DFT results

With DFT-r2SCAN, we obtain for InGa5Sb6 in P3m1 (-3% biaxial strain in the (10-10) plane) a computed bandgap energy of 0.0 eV.
With rev-vdW-DF2, we obtain for HfSnSe2Te2 in P-3m1 (-3.6% [0001] uniaxial strain) a minimum optical phonon frequency ω_min at the Γ point (imaginary modes negative) of 23.56 cm^-1.